Simulation summary

TaV2Si6 (C222) was studied in PBEsol+DMFT, where its maximum long-time d-shell magnetic moment in the paramagnetic phase equals 0.212 μB, its highest instantaneous on-site magnetic moment of the d electrons equals 1.840 μB and its mass enhancement m*/m equals 1.166.
Within PBEsol+DMFT, RuGaCl6 (R-3) (biaxial ε∥ = +3%, (0001) plane) is found to have a maximum long-time d-shell magnetic moment in the paramagnetic phase of 0.911 μB and a highest instantaneous on-site magnetic moment of the d electrons of 1.472 μB.
TiMnCo6 (P4/mmm) was studied in PBEsol+DMFT, where its maximum long-time d-shell magnetic moment in the paramagnetic phase equals 1.229 μB, its highest instantaneous on-site magnetic moment of the d electrons equals 2.376 μB and its mass enhancement m*/m equals 1.829.
Within PBEsol+DMFT, MnAu2Sn (Fm-3m) (+0.75% strain applied along the [111] axis) is found to have a maximum long-time d-shell magnetic moment in the paramagnetic phase of 3.796 μB and a highest instantaneous on-site magnetic moment of the d electrons of 3.878 μB.
Within PBEsol+DMFT, CrSbBi (C2/m) (at the lattice parameters of MoSbBi) is found to have a maximum long-time d-shell magnetic moment in the paramagnetic phase of 0.992 μB, a highest instantaneous on-site magnetic moment of the d electrons of 2.323 μB and a mass enhancement m*/m of 1.710.
Ir3RuCu2 (P4mm) (at the lattice parameters of Ir3NiCu2) was studied in PBEsol+DMFT, where its maximum long-time d-shell magnetic moment in the paramagnetic phase equals 0.094 μB, its highest instantaneous on-site magnetic moment of the d electrons equals 1.570 μB and its mass enhancement m*/m equals 1.040.
Within PBEsol+DMFT, ZrNbFe3Co (R3m) is found to have a maximum long-time d-shell magnetic moment in the paramagnetic phase of 0.663 μB, a highest instantaneous on-site magnetic moment of the d electrons of 1.920 μB and a mass enhancement m*/m of 1.787.
Within PBEsol+DMFT, CsCrTeO6 (P312) (at 5 GPa) is found to have a maximum long-time d-shell magnetic moment in the paramagnetic phase of 1.017 μB, a highest instantaneous on-site magnetic moment of the d electrons of 1.833 μB and a mass enhancement m*/m of 3.509.
HfFePb (Pnma) was studied in PBEsol+DMFT, where its maximum long-time d-shell magnetic moment in the paramagnetic phase equals 0.500 μB, its highest instantaneous on-site magnetic moment of the d electrons equals 1.825 μB and its mass enhancement m*/m equals 1.486.
Within PBEsol+DMFT, CsMoTeO6 (P312) is found to have a maximum long-time d-shell magnetic moment in the paramagnetic phase of 0.389 μB, a highest instantaneous on-site magnetic moment of the d electrons of 1.596 μB and a mass enhancement m*/m of 1.692.
Na2LiCoH6 (Fm-3m) was studied in PBEsol+DMFT, where its maximum long-time d-shell magnetic moment in the paramagnetic phase equals 0.000 μB and its highest instantaneous on-site magnetic moment of the d electrons equals 1.175 μB.
HfNbMoS6 (R3) was studied in PBEsol+DMFT (remark: not the ground state), where its maximum long-time d-shell magnetic moment in the paramagnetic phase equals 1.517 μB and its highest instantaneous on-site magnetic moment of the d electrons equals 2.242 μB.
CrAu3 (Pm-3m) (under biaxial strain of +2% in the (001) plane, other dimensions fixed) was studied in PBEsol+DMFT, where its maximum long-time d-shell magnetic moment in the paramagnetic phase equals 4.536 μB and its highest instantaneous on-site magnetic moment of the d electrons equals 4.591 μB.
Hf2TiFe4Ge4 (Immm) was studied in PBEsol+DMFT, where its maximum long-time d-shell magnetic moment in the paramagnetic phase equals 0.592 μB, its highest instantaneous on-site magnetic moment of the d electrons equals 1.826 μB and its mass enhancement m*/m equals 1.621.
CuInNiSn2 (P3m1) was studied in PBEsol+DMFT, where its maximum long-time d-shell magnetic moment in the paramagnetic phase equals 0.039 μB, its highest instantaneous on-site magnetic moment of the d electrons equals 0.947 μB and its mass enhancement m*/m equals 1.107.
MoZrTi2O8 (P422) was studied in PBEsol+DMFT, where its maximum long-time d-shell magnetic moment in the paramagnetic phase equals 1.801 μB and its highest instantaneous on-site magnetic moment of the d electrons equals 2.155 μB.
Within PBEsol+DMFT, Ag3VSe4 (Imm2) is found to have a maximum long-time d-shell magnetic moment in the paramagnetic phase of 0.567 μB, a highest instantaneous on-site magnetic moment of the d electrons of 1.878 μB and a mass enhancement m*/m of 1.802.
TmMn2Ge2 (I4/mmm) (biaxial ε∥ = +3%, (110) plane) was studied in PBEsol+DMFT, where its maximum long-time d-shell magnetic moment in the paramagnetic phase equals 2.384 μB and its highest instantaneous on-site magnetic moment of the d electrons equals 2.892 μB.
Within PBEsol+DMFT, Fe5BSi2 (I4/mcm) is found to have a maximum long-time d-shell magnetic moment in the paramagnetic phase of 1.019 μB, a highest instantaneous on-site magnetic moment of the d electrons of 1.948 μB and a mass enhancement m*/m of 2.186.
Nb5Si3 (I4/mcm) (at 12 GPa) was studied in PBEsol+DMFT, where its maximum long-time d-shell magnetic moment in the paramagnetic phase equals 0.065 μB, its highest instantaneous on-site magnetic moment of the d electrons equals 1.716 μB and its mass enhancement m*/m equals 1.087.
Within PBEsol+DMFT, PtCoAl (Pnma) is found to have a maximum long-time d-shell magnetic moment in the paramagnetic phase of 0.580 μB, a highest instantaneous on-site magnetic moment of the d electrons of 1.509 μB and a mass enhancement m*/m of 1.846.
Hf2Ti2C3 (C2/m) was studied in PBEsol+DMFT, where its maximum long-time d-shell magnetic moment in the paramagnetic phase equals 0.078 μB, its highest instantaneous on-site magnetic moment of the d electrons equals 1.514 μB and its mass enhancement m*/m equals 1.072.
Within PBEsol+DMFT, Mn2N (P-31m) is found to have a maximum long-time d-shell magnetic moment in the paramagnetic phase of 2.626 μB and a highest instantaneous on-site magnetic moment of the d electrons of 3.097 μB.
Within PBEsol+DMFT, CoPd (P3m1) is found to have a maximum long-time d-shell magnetic moment in the paramagnetic phase of 1.286 μB, a highest instantaneous on-site magnetic moment of the d electrons of 1.806 μB and a mass enhancement m*/m of 2.778.
Ir2Ni (P-3m1) was studied in PBEsol+DMFT, where its maximum long-time d-shell magnetic moment in the paramagnetic phase equals 0.165 μB, its highest instantaneous on-site magnetic moment of the d electrons equals 1.051 μB and its mass enhancement m*/m equals 1.280.
Within PBEsol+DMFT, BeSrCaFeO6 (F-43m) is found to have a maximum long-time d-shell magnetic moment in the paramagnetic phase of 2.629 μB and a highest instantaneous on-site magnetic moment of the d electrons of 2.932 μB.
Within PBEsol+DMFT, MoCr4Al (F-43m) is found to have a maximum long-time d-shell magnetic moment in the paramagnetic phase of 0.139 μB, a highest instantaneous on-site magnetic moment of the d electrons of 1.936 μB and a mass enhancement m*/m of 1.224.
Mn6NiBi2 (P-62m) (biaxial ε∥ = -2%, (10-10) plane) was studied in PBEsol+DMFT, where its maximum long-time d-shell magnetic moment in the paramagnetic phase equals 3.725 μB and its highest instantaneous on-site magnetic moment of the d electrons equals 3.826 μB.
Within PBEsol+DMFT, Cr3Al4 (I4/mmm) is found to have a maximum long-time d-shell magnetic moment in the paramagnetic phase of 1.852 μB and a highest instantaneous on-site magnetic moment of the d electrons of 2.588 μB.
Sc3Pd2Hg (P4/mmm) was studied in PBEsol+DMFT, where its maximum long-time d-shell magnetic moment in the paramagnetic phase equals 0.000 μB, its highest instantaneous on-site magnetic moment of the d electrons equals 0.742 μB and its mass enhancement m*/m equals 1.005.
Within PBEsol+DMFT, ordered Hf0.5Zr0.5MoS2Se2 (C2/m) is found to have a maximum long-time d-shell magnetic moment in the paramagnetic phase of 0.124 μB, a highest instantaneous on-site magnetic moment of the d electrons of 1.750 μB and a mass enhancement m*/m of 1.076.
RuI3 (P63/mcm) was studied in PBEsol+DMFT, where its maximum long-time d-shell magnetic moment in the paramagnetic phase equals 0.363 μB, its highest instantaneous on-site magnetic moment of the d electrons equals 1.458 μB and its mass enhancement m*/m equals 1.291.